Calculated properties

crystal; space group; method; result; experiment
Ac3GaO6; P21/c; r2SCAN; "calculated density 8.92 g/cm^3; energy above the convex hull of competing phases 189 meV per atom; cohesive energy per atom 6.15 eV atom⁻¹"; -
RbLiSe; P4/nmm; HSE06; calculated minimum direct energy gap 3.45 eV; -
CsZnP; P4/nmm; r²SCAN+rVV10; V/N 26 Å^3/atom; -
KAu3Te2; P-3m1; r²SCAN+rVV10; "calculated density 7.86 g/cm^3; energy above the convex hull of competing phases 75 meV per atom; cohesive energy per atom 3.21 eV atom⁻¹"; -
Rb2MnCl6; Fm-3m; r²SCAN+U+rVV10; calculated minimum direct energy gap 1.14 eV; -
zinc-blende ZnSe; F-43m; PBEsol, Reuss's bound at 300 K; Reuss-averaged bulk modulus at 300 K (PBEsol) 63.2 GPa; bulk modulus 60 GPa (zincblende)
Li3Be2I7; Cmce; r²SCAN+rVV10; "calculated density 4.24 g/cm^3; energy above the convex hull of competing phases 21 meV per atom; cohesive energy per atom 2.89 eV atom⁻¹"; -
B2OS2; Cmcm; r²SCAN+rVV10; "highest Γ-point phonon frequency without LO–TO splitting 1426 cm^-1; dominant Raman peak position (120–400 cm⁻¹ window) 197 cm^-1; Raman scattering efficiency of the strongest peak in the 120–400 cm⁻¹ range 125.9 10⁻⁹ per cm and steradian; total Raman scattering efficiency in the 120–400 cm⁻¹ range (excluding LO modes) 269.4 10⁻⁹ per cm and steradian; area of the most intense Raman band in the 120–400 cm⁻¹ range as a percentage of the full-spectrum area 12 %"; -